Hf2V3Co [R-3m], at 10 GPa by SCAN => average DOS within approximately ±0.2 eV of the Fermi level 0.739 states/eV per atom
intermetallic MnAg2 [No. 12], +1.5% biaxial strain in (010), no Poisson relaxation by DFT-r2SCAN => magnetization M 0.00 Bohr magnetons per atom
CaLaFe4Ge4 (calcium lanthanum iron germanide) [No. 123] by MACE-MPA-0 (machine-learned potential) (remark: doubtful: it relaxed to a cell whose proportions differ from the given one's by over 8%) => lowest zone-centre optic mode frequency (negative when imaginary) 39.45 cm-1
La2NiAl4Ge2 (lanthanum nickel aluminum germanide) [No. 139] by vdW-DF2 => V/N 22.0 Å³ per atom
Cd4SeTeS2 [Amm2], +1.6% biaxial strain in the (100) plane by PET-OMat-S+D3(BJ) (machine-learned potential) => ΔE vs. the undeformed cell 3.372 meV atom⁻¹, half-trace of the in-plane stress tensor (compression negative) 1.191 GPa
4H-SZn, uniaxial strain ∥ [0001]: +2% by DFT (LDA) => computed E_g 1.89 eV [experimental value: unstrained SZn (4H, P63mc): band gap 3.85 eV]
CdZnSnO4 [Pmma], -2% uniaxial strain along [001] by optB88-vdW (remark: doubtful) => hole conductivity effective mass (directional harmonic mean) 3.304 mₑ
ScBiO4 (scandium bismuth oxide) [No. 65] by DFT-HSE06 => V/N 12.8 Å³ per atom